crystal; system; functional; remark; result
amorphous Si3N4 with surface densities of 4.3 NH2 and 4.3 NH per nm²; "reaction N-H* + Hf(NMe2)4 → N-Hf(NMe2)3* + HNMe2 (Hf(NMe2)4 = tetrakis(dimethylamido)hafnium) at a full inhibitor layer of butyltrihydroxysilane (bound by Si(nBu)(OH)3 + NH2* → SiC4H11O3* + NH3; 3.4 per nm²), less one molecule per cell,, 1.16 nm² supercell"; optB88-vdW//r²SCAN+rVV10; "not checked against measurements; its edge-sharing tetrahedra may be unusually reactive; one patch of a glass that a learned potential made; the reference layer relaxed to a lower form; the slab has a lower form"; ΔE, separated reactants → adsorbed products -0.25 eV
one added water molecule (whole or as two hydroxyls) in amorphous In-Ga-Zn oxide (In:Ga:Zn = 2:1:3); mean over sites beside voids; HSE06 (relaxed in HSE06); "a learned potential made the glass; not checked against measurements, and a related check on crystals missed"; dissociation energy ΔE_diss (intact molecule → two hydroxyls) -0.85 eV
vacuum-separated ZrO2 (100) slab containing 5 cation planes and constructed from the non-centrosymmetric orthorhombic structure (space group Pca2_1); polar axis along c, clean surfaces; HSE06 on r²SCAN+rVV10 geometries; "not checked against measurements; it may have no barrier to the lower form; only metastable"; "γ_surf (mean of both faces) 1.36 J m-2; relative energy ΔE referenced to monoclinic P21/c bulk 500.2 meV per cation; magnitude of the vacuum-level offset between the two faces 0.01 eV"
SiF3-OSi(OH)3 + NH4⁺/F⁻ (aqueous Si–O cleavage, SiO2 cluster model); 3 extra explicit H2O, [preassociated etchant] = 1 M, associative mechanism; r²SCAN-D4/SMD//B3LYP-D4; this method missed its lab check; "Gibbs free energy barrier at 25 °C (largest rise from the reactants or any preceding minimum) 31.3 kJ mol⁻¹; log10 k (Eyring, per bond, k in s⁻¹, 25 °C, 1 M preassociated etchant) 7.3"